## amorphous GeO2, reaction Ge-O + HBr → Ge-Br + H-O of one molecule with one Ge-O bond, at one 1.74 Å bond picked for a low transition state, with the attacked Ge bonded to 4 O, and the leaving O to 2 Ge at an angle of 131° to the bond, at the transition state
r²SCAN+rVV10 results
remark: a learned potential made the glass; the attacked bond doesn't fully break; a higher saddle may lie on the way
internuclear distance r between the attacked germanium and the leaving oxygen: 1.80 Å
d(Ge–Br) between the attacked atom and the Br from the molecule: 3.25 Å
interatomic distance between the reacting molecule's Br and the migrating H: 1.69 Å
interatomic distance between the departing O and the migrating H: 1.22 Å